DFT results

Task: estimate the PBEsol result for HfZrMoSi2 (Cmmm, orthorhombic).
Answer: ΔH_f -0.85 eV per atom

Q: What does r2SCAN give for BaMn2Bi2 (P21/m) (remark: not the ground state)?
A: The ΔH_f is -0.39 eV per atom.

Q: What does LDA give for In2AlTe4 (I-42m, tetragonal)?
A: The ΔH_f is -0.25 eV per atom.

Q: What does rev-vdW-DF2 give for W2Se3Te (Pm, monoclinic)?
A: The ΔH_f is -0.37 eV per atom.